DFT results

At the MS1 level, Mg2O7V2(110) (C2/m, no. 12) (5.0-Å-thick slab) shows an ionization potential of 7.7 eV. According to MACE-MPA-0 (machine-learned potential), CoFe4Mn3 (Pmm2, no. 25) has a transverse wave speed cT in a polycrystalline solid of 3.049 km s⁻¹ and an elastic Debye temperature θD of 458.7 K.